Q: What does ωB97X-D3(BJ) give for gaseous FeOCl⁻ (quintet, anion of: chlorooxoiron)?
A: The distance between the iron and oxygen atoms is 1.663 Å, the distance between the iron and chlorine atoms is 2.278 Å and the θ_Cl-Fe-O is 180 deg.

Q: What does ωB97X-D3(BJ) give for gaseous FeOF⁻ (quintet, anion of: fluorooxoiron)?
A: The distance between the iron and oxygen atoms is 1.671 Å, the distance between the iron and fluorine atoms is 1.875 Å and the θ_F-Fe-O is 180 deg.

Task: estimate the ωB97X-D3(BJ) result for gaseous FeOCl (name: chlorooxoiron) (remark: a ground state's spin is unsure).
Answer: distance between the iron and oxygen atoms 1.632 Å, distance between the iron and chlorine atoms 2.166 Å and θ_Cl-Fe-O 180 deg

Q: What does ωB97X-D3(BJ) give for gaseous Fe(acac)⁺ (quintet, cation of: (acetylacetonato)iron)?
A: The r(Fe-O) (center to ligand) is 1.854 Å and the ∠O–Fe–O is 100 deg.